Computed values

DFT (r2SCAN) run on delafossite YCuO2 (space group R-3m), interstitial Ni finished: net spin moment change of the simulation cell after inserting one nickel atom = 0.00 μ_B
RPBE run on LaNi2P2 (space group I4/mmm), (103) surface finished: adsorption energy of atomic oxygen at the GGA-RPBE level = -0.76 eV, adsorption energy of atomic carbon at the GGA-RPBE level = 3.49 eV, ΔE_C* − ΔE_O* (RPBE) = 4.248 eV
DFT (r2SCAN) run on CuAu-type PtNi finished: root mean square Fermi velocity = 5.01 10⁵ m/s, Drude plasma frequency for E ∥ a = 7.36 eV, plasma frequency ω_p along b = 7.36 eV, c-axis plasma energy ħω_p = 6.72 eV
DFT (r2SCAN) run on ZrPd6Zn (space group P4/mmm) finished: average volume per atom = 15.3 Å3/atom
DD-RSH-CAM with spin-orbit coupling run on Ge2As2Se5 (space group P-3m1) finished: computed DD-RSH-CAM minimum direct gap minus fundamental gap = 0.00 eV
DFT (r2SCAN) run on Ga4Ag4Hf3 (space group Immm) finished: magnetic moment per atom = 0.00 μ_B/atom
vdW-DF-cx run on CuPtBa2 (space group P6_3/mmc) finished: magnetic moment per atom = 0.00 μ_B/atom
r²SCAN+rVV10 run on ZnCdSi2As4(102) slab (space group I-4) finished: E_surf = 0.85 J/m²
DFT (r2SCAN) run on Ta2V3Si (space group P63/mmc) finished: magnetic moment per atom = 0.00 μ_B/atom
HSE06+D3 run on InSb3Se6 (space group P2_1/m) finished: magnetic moment per atom = 0.00 μ_B/atom
r²SCAN+rVV10 run on AlCuP2Se6 (space group P312) finished: formation energy = -0.35 eV/atom
DFT (r2SCAN) run on Ta3Zr2Si4(100) slab (space group P2_1/c) finished: E_surf = 1.99 J/m²